gallium on the silicon site near the interface of SiO$_2$ on polar-face GaN, GaN(0001)/a-SiO$_2$, Ga face, interface 1, 2.0 Å into a-SiO$_2$, site coordinated by 4 O
functional: HISS
remark: one site in one model; shallow levels aren't counted
stable charge with the Fermi level at the VBM of GaN: 1 e
stable charge with the Fermi level at the CBM of GaN: -1 e

O on N's site with added H near the interface of Si3N4 on the polar faces of GaN, Si$_3$N$_4$/GaN interface 1, gallium-polar (0001) orientation of the GaN, 1.4 Å into the GaN
functional: HISS
remark: one site in one model; shallow levels aren't counted; its depth differs with its charge
stable charge with the Fermi level at the VBM of GaN: 2 e
stable charge with the Fermi level at the CBM of GaN: 0.00 e

N vacancy with added OH near the interface of Al2O3 on GaN(0001), Al$_2$O$_3$/GaN interface 1, gallium-polar (0001) orientation of the GaN, 1.5 Å into the GaN
functional: TASK
remark: one site in one model; shallow levels aren't counted; the passivant doesn't stay bonded at the defect
stable charge with the Fermi level at the VBM of GaN: 2 e
stable charge with the Fermi level at the CBM of GaN: 0.00 e